Simulation summary

Calculations on monoclinic HgAgAu5Pd2 (space group Cm) with PET-OMAD-S (machine-learned potential) yield a polycrystalline transverse sound velocity of 1.372 km/s and a Debye temperature (elastic) of 181.3 K.